First-principles data

rev-vdW-DF2 run on CH₃ adsorbed on the Mo(110) surface precovered with 10.7 × 10^14 O atoms/cm², 1.12 nm² cell (remark: the layer has a lower arrangement that the search missed) finished: shortest C–Mo bond length between adsorbate and surface = 2.30 Å, carbon–hydrogen bond length in the adsorbate = 1.11 Å
rev-vdW-DF2 run on CCHCHCC on the Si-terminated (110) surface of Mo₅Si₃ finished: shortest C–Mo bond length between adsorbate and surface = 2.03 Å, shortest C–Si bond length between adsorbate and surface = 1.93 Å, largest C-C bond length inside the adsorbate = 1.41 Å, length of the longest C-H bond within the adsorbed species = 1.10 Å